Calculated properties

Task: estimate the r2SCAN result for the (11-20) surface of VGe2 in P6222 (8.7 Å film).
Answer: surface formation energy 1.30 J/m^2

Q: What does HSE06 give for Ag<sub>8</sub>Sr<sub>19</sub>YZn<sub>4</sub> in Cm, #8?
A: The DOS within ~0.4 eV of E<sub>F</sub> is 0.681 states/eV per atom.

Task: estimate the LDA result for La<sub>2</sub>P<sub>3</sub>Rh<sub>4</sub>Sc in P-4m2, #115.
Answer: DOS within ~0.4 eV of E<sub>F</sub> 0.596 states/eV per atom

Task: estimate the r²SCAN+SOC result for HfTi2N in Cmmm.
Answer: E<sub>f</sub> -1.12 eV per atom

Task: estimate the r2SCAN result for the ErFe2B2(100) surface in I4/mmm (slab thickness = 7.1 Å).
Answer: total magnetic moment per atom 1.22 μB per atom

Q: What does RS-DDH give for SrAl2Po4 in I422?
A: The calculated E<sub>gap</sub> is 1.44 eV.

Q: What does PBEsol give for the (10-10) face of IrLa<sub>6</sub>Sn<sub>2</sub> in P-62m, #189 (14.7 Å thick layer)?
A: The calculated E<sub>gap</sub> is 0.00 eV.

Q: What does DD-r²SCANH give for AlBiO<sub>6</sub>Sr<sub>2</sub> in I4/m, #87 (remark: doubtful)?
A: The calculated maximum gap around the Fermi energy is 3.177 eV.

Q: What does HSE06 give for Au<sub>3</sub>In<sub>4</sub>Sn<sub>2</sub> in P-3m1, #164?
A: The DOS within ~0.4 eV of E<sub>F</sub> is 0.306 states/eV per atom.

Task: estimate the PBEsol result for Nb<sub>4</sub>RuTa<sub>5</sub> in P4/mmm, #123 (remark: without LO-TO splitting).
Answer: top zone-centre optical mode 228 cm⁻¹

Q: What does r2SCAN give for Si incorporated on the N sublattice in AsGaInN in Pmc2<sub>1</sub>, #26 (1 in every 8 substituted)?
A: The energy of substitution is 1.96 eV.

Task: estimate the PET-OMAD-S (machine-learned potential) result for Cu<sub>6</sub>La<sub>2</sub>Sr in P6/mmm, #191 (remark: doubtful: it relaxed to a cell whose proportions differ from the given one's by over 8%).
Answer: average volume per atom 19.9 Å³/atom

Q: What does r²SCAN+SOC give for the (001) face of AuCu<sub>2</sub>Pd<sub>2</sub> in C2/m, #12 (8.6 Å thick layer)?
A: The DOS within ~0.2 eV of E<sub>F</sub> is 0.402 states/eV per atom.

Task: estimate the r2SCAN result for Au incorporated on the Co sublattice in CoLaNi in P-6m2, #187 (1 in every 8 substituted).
Answer: DOS within ~0.4 eV of E<sub>F</sub> 0.907 states/eV per atom

Q: What does LDA give for Au incorporated on the Ge sublattice (6-fold site) in orthorhombic CaGe<sub>2</sub>O<sub>5</sub> (1 in every 8 substituted) (remark: doubtful: the moment doesn't fit the electron count, so bands are partly filled on this k-mesh)?
A: The cell spin magnetic moment is 0.584 μB and the largest atomic spin magnetic moment is 0.211 μB.

Q: What does HISS give for the (110) face of Hg<sub>2</sub>InSe in C2/m, #12 (3.9 Å thick layer)?
A: The calculated E<sub>gap</sub> is 1.20 eV.

Task: estimate the SevenNet-0 (machine-learned potential) result for Zn incorporated on the Mg sublattice (12-fold site) in Ag<sub>4</sub>Mg<sub>8</sub>Y in C2/m, #12 (1 in every 16 substituted).
Answer: energy of substitution -0.02 eV

Task: estimate the HSE06 result for the (010) face of AsBaSb in P2<sub>1</sub>/m, #11 (10.7 Å thick layer) (remark: doubtful).
Answer: DOS within ~0.2 eV of E<sub>F</sub> 0.411 states/eV per atom

Task: estimate the PBEsol result for BaBePH in P3m1.
Answer: bulk modulus B<sub>0</sub> 64 GPa

Task: estimate the PBEsol result for the (100) face of NbO<sub>4</sub>Ti in Pmma, #51 (3.9 Å thick layer).
Answer: work function Φ 3.75 eV

Task: estimate the r²SCAN+D4 result for the (110) surface of LaCu2F6 in C2/m (3.7 Å film).
Answer: E<sub>vac</sub> − E<sub>VBM</sub> 4.86 eV

Task: estimate the EV93 result for the (010) face of RhSi<sub>2</sub>Y<sub>2</sub> in C2/m, #12 (8.3 Å thick layer).
Answer: calculated E<sub>gap</sub> 0.00 eV

Q: What does HSE06 give for the (100) face of B<sub>2</sub>CLaPt<sub>2</sub> in I4/mmm, #139 (5.8 Å thick layer)?
A: The work function Φ is 4.09 eV.

Q: What does HSE06 give for a neutral Pd vacancy in a sheet of PdSeO3 (40-atom cell)?
A: The electron affinity χ is 6.20 eV.

Task: estimate the r²SCAN+D3(BJ) result for Nb incorporated on the Ti sublattice in Se<sub>3</sub>TeTiZr in P3m1, #156 (1 in every 4 substituted).
Answer: DOS within ~0.4 eV of E<sub>F</sub> 0.353 states/eV per atom

Task: estimate the r²SCAN+rVV10 result for a neutral Pb interstitial in As<sub>2</sub>Mg<sub>4</sub>P<sub>2</sub>Pb in P4/mmm, #123 (relative to the pure elements, supercell of 36 atoms) (remark: doubtful: it includes the strain energy of another functional's geometry).
Answer: energy of formation 2.36 eV

Q: What does r2SCAN give for S incorporated on the P sublattice (site 5 of 5) in AsGaIn<sub>5</sub>P<sub>5</sub> in Cm, #8 (1 in every 15 substituted)?
A: The calculated maximum gap around the Fermi energy is 0.903 eV and the calculated energy separation between the highest filled and lowest empty states is 0.000 eV.

Task: estimate the r2SCAN result for AsS<sub>5</sub>Zr<sub>4</sub> in C2/m, #12.
Answer: E<sub>f</sub> -1.71 eV per atom

Q: What does HSE06 give for a neutral Cu vacancy (3-fold site) in Cu<sub>8</sub>O<sub>7</sub> in I-4m2, #119 (30-atom simulation cell) (remark: doubtful)?
A: The cell spin magnetic moment is 4.999 μB and the largest atomic spin magnetic moment is 0.699 μB.

Task: estimate the PBEsol result for a neutral Al vacancy in Al<sub>4</sub>CoRh<sub>2</sub> in P4/mmm, #123 (28-atom simulation cell).
Answer: DOS within ~0.4 eV of E<sub>F</sub> 0.407 states/eV per atom

Task: estimate the r2SCAN result for NbRhTaTi in F-43m, #216.
Answer: E<sub>f</sub> -0.36 eV per atom

Q: What does HISS give for Nb3V2W3 in Cmmm?
A: The average volume per atom is 15.9 Å³/atom.